crystal; space group; case; theory; remark; result
PdPS; Pbcn; S vacancy, in the growth that favours it most; r²SCAN+rVV10 with HSE06 band edges; further charges may be stable; formation energy with the Fermi level at midgap 2.26 eV
ZrO₂ (zirconium dioxide); P2₁/c, no. 14; diffusion of interstitial Ge, monoclinic, 4+ charge state; hybrid DFT (HSE06); -; barrier to migration along the (1 0 0) plane 2.69 eV
BeO; P42/mnm; interstitial Li; r²SCAN with HSE06 band edges; -; full width at half maximum of the emission band at 300 K for hole capture at charge 0 1.18 eV
HgIn2Te2; P21/m; (001) surface, ending in Hg over InTe; r²SCAN+rVV10; -; perpendicular relaxation of the outermost mercury atoms away from the slab's central plane -0.04 angstrom